Calculations on the band of the bend of CH bonded to two C and Hf (mixed with the bend of OH bonded to two Al; the 6th highest in wavenumber of 8 such; one mode per cell) at the reacting site after the step O-H* + Hf(MeCp)2Me(OMe) → O-Hf(MeCp)2(OMe)* + CH4 on hydroxyl-covered (0001) face of alpha-Al2O3 with 15.3 bridged OH groups/nm² (A_cell = 1.4 nm²) with r2SCAN+rVV10 (remark: the product may have lower forms) yield a weight of the assigned motion in the band of 55 %. With r2SCAN+rVV10, we obtain for the band of the Hf-Cl stretch of Cl bonded to Hf (mixed with the skeletal bend at Hf bonded to three Cl and three O; skeletal bend at Hf bonded to Cl and six O; one mode per cell) at the reacting site after the step O-H* + HfCl4 → O-HfCl3* + HCl on hydroxyl-terminated monoclinic HfO2(-111) with 2.3 terminal and 2.3 bridged OH per nm² (A_cell = 1.3 nm²) (remark: the product may have lower forms; less sure, as it couples to atoms that were held) a weight of the assigned motion in the band of 46 %. Calculations on the band of the bend of OH bonded to Si (3 modes per cell) at the reacting site after the step O-H* + HfCl4 → O-HfCl3* + HCl on amorphous SiO2 with 4.1 OH per nm² (1.5 nm² cell) with r2SCAN+rVV10 (remark: one small patch, and a learned potential made the glass; the product may have lower forms) yield a weight of the assigned motion in the band of 68 %. With r2SCAN+rVV10, we obtain for the band of the skeletal bend at C bonded to four Si (mixed with the motion of the slab's own bonds; one mode per cell) at the reacting site after the step Si2H6(g) → Si2H5* + H* (at the two atoms of one dimer (bare Si and bare C)) on clean Si(001)-2×1 (2.4 nm² cell) (remark: the product may have lower forms) a weight of the assigned motion in the band of 42 %. Calculations on the band of the bend of CH bonded to two C and Ru (the 6th highest in wavenumber of 7 such; 2 modes per cell) at the reacting site after the step aniline → NHPh* + H* (aniline dissociates at a bond to H) on bare (0001)-oriented Ru (A_cell = 1.0 nm²) with r2SCAN+rVV10 (remark: the product may have lower forms) yield a weight of the assigned motion in the band of 74 %. Calculations on the band of the wag of NH2 bonded to Ga (mixed with the torsion of NH3 bonded to Ga; the 2nd highest in wavenumber of 3 such; 3 modes per cell) on GaN(0001) with NH3 on one quarter of the topmost Ga atoms and NH2 on all the others (A_cell = 1.0 nm²) with r2SCAN+rVV10 (remark: the slab has an unscreened polarization field) yield a weight of the assigned motion in the band of 60 %. Calculations on the band of the wag of NH2 bonded to Al (mixed with the torsion of NH2 bonded to Al; motion of the slab's own bonds; the 3rd highest in wavenumber of 3 such; 6 modes per cell) on AlN(0001) with NH3 on one quarter of the topmost Al atoms and NH2 on all the others (A_cell = 1.0 nm²) with r2SCAN+rVV10 (remark: the slab has an unscreened polarization field) yield a weight of the assigned motion in the band of 40 %. With r2SCAN+rVV10, we obtain for the band of the bend of NH bonded to two Si (mixed with the antisymmetric Si-N stretch of NH bonded to two Si; 9 modes per cell) on β-Si3N4(0001) with 6.0 Cl and 6.0 NH per nm² (A_cell = 1.5 nm²) a weight of the assigned motion in the band of 80 %. Calculations on the band of the rock of CH2 bonded to C and S (mixed with the rock of CH3 bonded to C; one mode per cell) at the reacting site after the step EtSH → SEt* + H* (EtSH dissociates at a bond to H) on bare Cu(111) (0.9 nm² cell) with r2SCAN+rVV10 (remark: the product may have lower forms) yield a weight of the assigned motion in the band of 65 %. With r2SCAN+rVV10, we obtain for the band of the rock of CH2 bonded to C and N (mixed with the rock of CH3 bonded to C; the lower in wavenumber of 2 such; 2 modes per cell) at the reacting site after the step O-H* + Hf(NEtMe)4 → O-Hf(NEtMe)3* + HNEtMe on 2×1-reconstructed (100) face of germanium with each row consisting of identically oriented OH–Ge–Ge–H dimers (A_cell = 1.3 nm²) (remark: the product may have lower forms) a weight of the assigned motion in the band of 46 %.